## ZnF$_{2}$ bulk in P42/mnm, etch reaction ZnF2(s) + HBr(g) → ZnFBr(g) + HF(g)
rev-vdW-DF2//r2SCAN+rVV10 results
remark: only r2SCAN+rVV10 has a lab check's verdict
energy change of the overall reaction per etched atom: 1.39 eV

## (100) LiF, reaction Li* + F* + Hhfac(g) → Li vacancy + Li(hfac)(g) + HF(g) at a top Li atom (originally bonded to 5 F), A = 1.18 nm² per surface cell
RPBE//r2SCAN+rVV10 results
remark: r2SCAN+rVV10 missed its lab check on which materials etch
energy change of the overall reaction per etched atom: 2.22 eV

## (01$\bar{1}$2) surface of GaF$_{3}$ with one extra GaF$_{3}$ unit, reaction Ga* + 3 F* + 3 Hhfac(g) → Ga(hfac)3(g) + 3 HF(g) at the added Ga atom (originally bonded to 6 F), A = 2.01 nm² per surface cell
RPBE//r2SCAN+rVV10 results
remark: r2SCAN+rVV10 missed its lab check on which materials etch
energy change of the overall reaction per etched atom: 0.57 eV

## delta-ZnCl$_{2}$ (100), reaction Zn* + 2 Cl* + pyridine(g) → Zn vacancy + ZnCl2(py)(g) (py = pyridine) at a top Zn atom (originally bonded to 4 Cl), A = 1.82 nm² per surface cell
RPBE//r2SCAN+rVV10 results
remark: not checked against measurements
energy change of the overall reaction per etched atom: 0.45 eV

## (10$\bar{1}$4) NiCl$_{2}$, reaction Ni* + 2 Cl* + 2 CH4(g) → Ni vacancy + Ni(CH3)2(g) + 2 HCl(g) at a top Ni atom (originally bonded to 5 Cl), A = 1.44 nm² per surface cell
HSE06-D3(BJ)//r2SCAN+rVV10 results
remark: r2SCAN+rVV10 missed its lab check on which materials etch; another spin state is close in energy
energy change of the overall reaction per etched atom: 7.14 eV

## amorphous ZrF4, reaction Zr* + 4 F* + CH4(g) → Zr vacancy + ZrF3(CH3)(g) + HF(g) at a top Zr atom (originally bonded to 6 F), 1.39 nm² cell
RPBE//r2SCAN+rVV10 results
remark: r2SCAN+rVV10 missed its lab check on which materials etch; one site of one small amorphous model
energy change of the overall reaction per etched atom: 3.66 eV

## adsorbate-free β-Ga$_{2}$O$_{3}$(010), reaction Ga* + 3 HCl(g) + 2 NH3(g) → Ga vacancy holding 3 H + GaCl3(NH3)2(g) at a top Ga atom (originally bonded to 3 O), A = 1.37 nm² per surface cell
rev-vdW-DF2//r2SCAN+rVV10 results
remark: not checked against measurements; the surface is metastable, as it has a lower form
energy change of the overall reaction per etched atom: -5.64 eV

## α-AlF3(01-12) at its fivefold site, reaction Al* + 3 F* + CH4(g) → Al vacancy + AlF2(CH3)(g) + HF(g) at a top Al atom (originally bonded to 5 F), 1.92 nm² cell
RPBE//r2SCAN+rVV10 results
remark: r2SCAN+rVV10 missed its lab check on which materials etch
energy change of the overall reaction per etched atom: 4.87 eV

## HfF$_{4}$ (amorphous), reaction Hf* + 4 F* + HCl(g) → Hf vacancy + HfF3Cl(g) + HF(g) at a top Hf atom (originally bonded to 6 F), A = 1.39 nm² per surface cell
ωB97M-V//r2SCAN+rVV10 results
remark: r2SCAN+rVV10 missed its lab check on which materials etch; one site of one small amorphous model
energy change of the overall reaction per etched atom: 3.23 eV

## (001) SnF$_{4}$, reaction Sn* + 4 F* + 2 Hhfac(g) → Sn vacancy + SnF2(hfac)2(g) + 2 HF(g) at a top Sn atom (originally bonded to 6 F), A = 1.65 nm² per surface cell
RPBE//r2SCAN+rVV10 results
remark: r2SCAN+rVV10 missed its lab check on which materials etch
energy change of the overall reaction per etched atom: 1.54 eV

## AlOF (amorphous), reaction Al* + 3 F* + 2 SiBr4(g) → Al vacancy + AlFBr2(g) + 2 SiFBr3(g) at a top Al atom (originally bonded to 4 F and 2 O), reconstructed surface, 1.39 nm² cell
rev-vdW-DF2//r2SCAN+rVV10 results
remark: r2SCAN+rVV10 missed its lab check on which materials etch; one site of one small amorphous model
energy change of the overall reaction per etched atom: 4.20 eV

## (100) face of β-ZrF$_{4}$, reaction Zr* + 4 F* + 4 C2H6(g) → Zr vacancy + Zr(C2H5)4(g) + 4 HF(g) at a top Zr atom (originally bonded to 6 F), A = 1.54 nm² per surface cell
HSE06-D3(BJ)//r2SCAN+rVV10 results
remark: r2SCAN+rVV10 missed its lab check on which materials etch
energy change of the overall reaction per etched atom: 12.94 eV